TiMoC2 [R3m], Si substituting for C (site 2 of 2), 3.85% Si by vdW-DF-C09 → density of states within about 0.4 eV of the Fermi energy 0.122 states/eV per atom
cubic beryllium oxide [No. 223], neutral oxygen monovacancy (V(O)), 48-atom cell, O-rich by PBEsol+D3(BJ) (remark: doubtful: it includes the strain energy of another functional's geometry) → defect formation energy 7.16 eV
Y5PtAu4 [P4/mmm], (110) surface, 7.5 Å film by r2SCAN → vacuum work function 3.26 eV
tetragonal TaTi₄N₄ [No. 87], (100) slab, 10.0 Å film by r2SCAN+D3(BJ)-ATM+SOC → density of states within about 0.2 eV of the Fermi energy 0.491 states/eV per atom